Calculated properties

- reaction Mo(CH3C(CH2)(CH3)N)((CH3)3CN)(N(CH3)2)2* → Mo((CH3)3CN)(N(CH3)2)2* + CH3C(CH2)(CH3)N* on Si-terminated Mo3Si(110): rev-vdW-DF2 r(Mo···N) of the scissile bond in the transition structure 2.72 angstrom, ν$_{imag}$ of the transition state (magnitude, slab frozen) 124 cm^-1, net Bader charge of the adsorbate at the transition state -2.52 e, ΔZPE‡ (forward) -0.04 eV